Simulation summary

According to HSE, Ge7O48PbTi16 in P222 has a total magnetic moment per atom of 0.00 μB per atom.
According to HSE, 4H-silicon carbide has a total magnetic moment per atom of 0.00 μB per atom.
At the r²SCAN level, Heusler AlHfPd2 shows a total magnetic moment per atom of 0.00 μB per atom.
According to r²SCAN, CsGeS4Sc2Y2 in R-3m has a total magnetic moment per atom of 0.00 μB per atom.
According to r²SCAN+rVV10, ordered MgTe0.25Se0.75 in Pm-3m has a total magnetic moment per atom of 0.00 μB per atom.
At the r²SCAN level, ordered Sr0.25Ca0.75CuN in P-4m2 shows a total magnetic moment per atom of 0.00 μB per atom.
According to r²SCAN+rVV10, Ac2GaN3 in Cmc21 has a total magnetic moment per atom of 0.00 μB per atom.
At the r²SCAN+U level, Co8PoO4(SO4)7 in Cmm2 shows a total magnetic moment per atom of 0.00 μB per atom.
At the r²SCAN+rVV10 level, As16GaIn13LiMgMn in P1 (remark: the magnetic order is undecided) shows a total magnetic moment per atom of 0.12 μB per atom.
According to r²SCAN, Au3Pt13Zr4 in Pmm2 has a total magnetic moment per atom of 0.00 μB per atom.
At the r²SCAN level, CaHf2N3 in P-3m1 shows a total magnetic moment per atom of 0.00 μB per atom.
At the r²SCAN level, C2Ge2TaTi2 in R-3m shows a total magnetic moment per atom of 0.00 μB per atom.
At the r²SCAN+U level, Cu31GdO48 in R3 shows a total magnetic moment per atom of 0.06 μB per atom.
According to r²SCAN, Br2Cd2Sb in P21 has a total magnetic moment per atom of 0.00 μB per atom.
At the r²SCANh level, Ag16O48PtTa14U in R-3 shows a total magnetic moment per atom of 0.00 μB per atom.
At the r²SCAN level, K2MgSiTe4 in I-42m shows a total magnetic moment per atom of 0.00 μB per atom.